Calculated properties

When zirconium in an interstitial position in diamond cubic Si (Fd-3m) (charge 0, spin 1, about C3v symmetry, nucleus: Si with 4 Si at 2.33 to 2.49 Å and 1 Zr at 2.82 Å, 2.82 Å from the atom with the most spin, mean of 3 alike) is calculated with DD-PBE0 on HSE06 geometries (remark: the ground state is unsure; not fully relaxed), the net spin on the atom (in its Voronoi cell) is 0.068 electrons.